According to rev-vdW-DF2, Zn in place of one Ti atom 0.6 Å below the Si/Ti-terminated C54-TiSi2(131) surface (axes a < b < c) has a height of Zn above the clean surface's top atoms of -0.63 Å, a displacement of Zn from the lattice site of 0.29 Å, a distance from Zn to the nearest Si of 2.55 Å, a distance from Zn to the nearest Ti of 2.93 Å, a Bader charge of Zn of 0.13 e and a largest displacement of a host atom of 0.35 Å.